[PBEsol, with HSE06's band energies] ilmenite-type calcium tin oxide, carriers: electrons: electron mobility μe along the most favorable axis, from full electron–phonon matrix elements = 160 cm²/(V s), electron mobility perpendicular to the c axis in a tetragonal, trigonal or hexagonal crystal = 160 cm²/(V s), c-axis electron mobility (tetragonal, trigonal or hexagonal) = 120 cm²/(V s), μ(m*_DOS/m0)^(3/2) for electrons = 35 cm²/(V s), electron transport lifetime τtr = 33 fs, percentage of n-type resistivity due to acoustic-phonon scattering, rounded to the nearest 5% = 0.0 %
[PBEsol, with HSE06's band energies] LiSmSe2 (R-3m), carriers: both: electron mobility μe along the most favorable axis, from full electron–phonon matrix elements = 82 cm²/(V s), electron mobility perpendicular to the c axis in a tetragonal, trigonal or hexagonal crystal = 82 cm²/(V s), c-axis electron mobility (tetragonal, trigonal or hexagonal) = 68 cm²/(V s), μ(m*_DOS/m0)^(3/2) for electrons = 81 cm²/(V s), electron transport lifetime τtr = 18 fs, magnitude of the Seebeck coefficient at an electron concentration of 10¹⁸ cm⁻³ in that model = 460 μV/K
[PBEsol, with HSE06's band energies] chalcopyrite copper gallium disulfide, carriers: electrons: electron mobility μe along the most favorable axis, from full electron–phonon matrix elements = 900 cm²/(V s), electron mobility perpendicular to the c axis in a tetragonal, trigonal or hexagonal crystal = 900 cm²/(V s), μn (∥ c) = 840 cm²/(V s), μ(m*_DOS/m0)^(3/2) for electrons = 78 cm²/(V s), electron transport lifetime τtr = 100 fs, magnitude of the Seebeck coefficient at an electron concentration of 10¹⁸ cm⁻³ in that model = 240 μV/K